DFT (r2SCAN) predicts that BiCdMgLi2Sb in Pmm2, no. 25 (remark: without LO-TO splitting) has an ω_max(Γ) of 313 cm^-1.